Task: estimate the transition-state theory on rev-vdW-DF2//r2SCAN+rVV10 result for the reaction O-SiH2(NHtBu)* + NH3 → O-SiH(NH2)(NHtBu)* + H2 (co-reactant's ligand exchange; following O-H* + SiH2(NHtBu)2 → O-SiH2(NHtBu)* + tBuNH2; the grafted Si is bonded to one O of the surface) on α-cristobalite SiO2(101) with a single-silanol density of 4.9 nm⁻² (slab area 1.63 nm² per cell) (remark: r2SCAN+rVV10 missed its lab check on barriers; a higher saddle may lie on the way).
Answer: log10 of the rate constant of crossing the barrier in s⁻¹ (from the adsorbed state, 300 °C) -1.2 and log10 of the rate constant of crossing the barrier in s⁻¹ (from the adsorbed state, 400 °C) 0.6